According to LAK on r²SCAN geometries, an O atom (bonded to 3 In at 2.07 to 2.11 Å) in non-crystalline In-Zn oxide of metal composition In:Zn = 2:1 (quenched sample no. 4, free of defects) (remark: such values missed their lab check; a learned potential made the glass) has a C_Q(¹⁷O) of 4.75 MHz.